Calculated properties

Formula, Space group, System, Theory, Result, experimental value
ordered Al0.75Ga0.25Sb, "P-43m, #215", "neutral aluminum-site vacancy (VAl), 32-atom cell, from the pure elements", GGA-PBEsol, formation energy 2.52 eV, -
C40 TaSi2, P6222, -, GGA-PBE, density of states within about 0.4 eV of the Fermi energy 0.298 states/eV per atom, -
yttrium scandium indium nitride (YSc2In2N5), "C2/m, #12", "(100) surface plane, 18.7 Å film", r²SCAN, surface formation energy 2.40 J/m², -
ordered Mg0.5Zn0.5O, "Cm, #8", -, PBE0@PBE, calculated maximum bandgap in the neighbourhood of the Fermi energy 4.596 eV; calculated HOMO-LUMO energy gap ΔEHL 4.596 eV, "Mg0.5Zn0.5O (alloy): band gap 4.5 eV (film, metastable solid solution)"